First-principles data

[SevenNet-l3i5 (machine-learned potential)] Mn3CuO4 (space group Fmmm, No. 69): θD^el = 277.7 K
[BEEF-vdW] Ni3Zn (space group Pm-3m): density of states within about 0.4 eV of the Fermi energy = 1.124 states/eV per atom, spin polarization ratio near the Fermi energy = -37.00 %, max. atomic spin moment ms = 0.413 μ_B
[r2SCAN] cubic Hf3N4 (space group I-43d), neutral H interstitial, 28-atom cell, N-rich: formation energy E_f = 2.48 eV
[r2SCAN+rVV10] NaLuO2(10-10) slab (space group R-3m, No. 166), film thickness 3.8 Å: E_surf = 1.61 J/m2